Simulation summary

η-AuSn4 in Ccce, +2% uniaxial strain along [010] | PBEsol | DOS within ~0.2 eV of EF: 0.435 states/eV per atom | applied uniaxial stress (σ > 0 for tension): 0.872 GPa